{"compound": "α-cristobalite SiO2(101) with 4.9 single silanols per nm²", "system": "band of the antisymmetric C-H stretch of CH3 bonded to Si (6 modes per cell) at the reacting site before the step O-SiMe3* + SiCl4 → O-SiCl3* + SiMe3Cl (earlier: SiMe3(NMe2) binds at O-H and loses NMe2 as HNMe2), 1.6 nm² cell", "method": "rev-vdW-DF2", "remark": "not checked against measurements", "absolute IR intensity A per cell (E-field perpendicular to the surface) [km/mol]": 14}